With hybrid DFT (HSE06), we obtain for InCrO3 [R-3] a net magnetic moment μ of 0.60 μB per atom.
Calculations on La3CoBi [R-3m] with N12 yield a D(E) averaged from about 0.4 eV below to about 0.4 eV above E_F of 1.013 states/eV per atom.
In experiments on Cd4GeSe6 (Cc), the band gap is 1.77 eV (single crystal, direct, photocurrent quantum yield spectra). Calculations on Cd4GeSe6 [Cc] with hybrid DFT (HSE06) yield a calculated largest energy gap near the Fermi level of 1.694 eV and a calculated energy gap between occupied and unoccupied states of 1.694 eV.
Calculations on TaMo3S4Se4 [Pm] with BEEF-vdW (remark: doubtful: it includes the strain energy of another functional's geometry) yield an enthalpy of formation of -0.79 eV/atom.
With hybrid DFT (HSE06), we obtain for Na2FeBr4 [Cmmm] an enthalpy of formation of -1.45 eV/atom.
Calculations on a neutral Nb-on-Al antisite (site 3 of 6) in Ta2NbNi3Al6 [Cm] (36-atom cell) with vdW-DF2 yield a D(E) averaged from about 0.4 eV below to about 0.4 eV above E_F of 0.656 states/eV per atom.
Calculations on PbSnSSe [R-3m] with hybrid DFT (HSE06) (remark: doubtful: it includes the strain energy of another functional's geometry) yield an enthalpy of formation of -0.47 eV/atom.
Calculations on an Al(Ga) center in LaY3Ga4 [P4/mmm] (1 out of 16) with DFT (r2SCAN) yield a D(E) averaged from about 0.4 eV below to about 0.4 eV above E_F of 0.457 states/eV per atom.
With DFT (PBEsol), we obtain for Mg5Zn3O8 [Pm] a density of 3.896 g/cm³, an average distance from each atom to its closest neighbor of 1.970 angstrom, a unit-cell edge length a of 5.591 angstrom, a cell length b of 3.253 angstrom, a unit-cell edge length c of 10.61 angstrom and a β (conventional cell) of 99.98 degrees.
With PET-OMat-S (machine-learned potential), we obtain for Pb5SnSeS5 [Pm] an enthalpy of formation of -0.53 eV/atom.
Calculations on Mn3FeB3C [Pm] with r²SCAN+rVV10 yield an enthalpy of formation of -0.26 eV/atom.
Calculations on YbPt3 [Pm-3m] with PET-OMat-S (machine-learned potential) yield a G_H of 70.51 GPa, a Young's modulus (Voigt–Reuss–Hill average) of 186.5 GPa, a single-crystal elastic constant C11 of 240.4 GPa, a single-crystal elastic constant C12 of 142.6 GPa, a single-crystal elastic constant C44 of 90.10 GPa and a polycrystalline Poisson's ratio ν (Hill average) of 0.323.
With DFT (PBEsol), we obtain for a (100)-oriented alpha-TiPd surface (film thickness 11.3 Å) a workfunction of 4.25 eV.
With DFT (r2SCAN), we obtain for an In(Ge) center in GeSe2 [I-42d] (1 out of 16) an energy of substitution of 0.26 eV.
With rMS-RPBEl, we obtain for Zn substituting for Mg in Ca2MgPt4Al3 [P-4m2] (1 in 4) a D(E) averaged from about 0.4 eV below to about 0.4 eV above E_F of 0.423 states/eV per atom.
With hybrid DFT (HSE06), we obtain for La2RhAl4Ge2 [I4/mmm] (remark: doubtful: it includes the strain energy of another functional's geometry) an enthalpy of formation of -0.89 eV/atom.
With hybrid DFT (HSE06), we obtain for a neutral Nb-on-Br antisite (site 1 of 3) in Cs5Nb2S4Br9 [Immm] (40-atom cell) a calculated largest energy gap near the Fermi level of 1.043 eV, a calculated energy gap between occupied and unoccupied states of 1.043 eV and a total spin moment m_s of the cell of 6 μB.
Calculations on GeSiO4 [I-4] with DD-RSH-CAM yield a calculated largest energy gap near the Fermi level of 10.08 eV and a calculated energy gap between occupied and unoccupied states of 10.08 eV.
Calculations on a thin (001)-oriented layer of MoRu6 (~12 Å thick ({210} of the parent cubic lattice), outermost Ru replaced by Fe) with DFT (PBEsol) yield a workfunction of 4.29 eV.
Calculations on a (100)-oriented Zn2GaPN4 surface [I-4] (film thickness 8.9 Å) with hybrid DFT (HSE06) yield a calculated E_g of 1.81 eV.
With r²SCAN+SOC, we obtain for a neutral V(Zn) center (site 2 of 3) in Zr4NbZn5 [P4/mmm] (vs. pure elements, 40 atoms/cell) (remark: doubtful: it includes the strain energy of another functional's geometry) an E_f of 1.55 eV.
Calculations on a Bi(Mo) center (site 1 of 2) in WMoS4 [Cm] (1 out of 6) with r²SCAN+D3(BJ) yield a unit-cell edge length a of 5.595 angstrom, a cell length b of 3.230 angstrom, a ⟨d⟩ from the doped site to its 6 NNs of 2.679 angstrom and a per-atom volume change ΔV/V_0 of 3.553 %.
Calculations on HfSn2PtSe8 [P3m1] with r²SCAN+rVV10 yield a calculated largest energy gap near the Fermi level of 0.295 eV and a calculated energy gap between occupied and unoccupied states of 0.295 eV.
Calculations on a neutral Pd(Fe) center in TiFePd4 [Cmmm] (vs. pure elements, 36 atoms/cell) with hybrid DFT (HSE06) (remark: doubtful: it includes the strain energy of another functional's geometry) yield an E_f of -0.37 eV.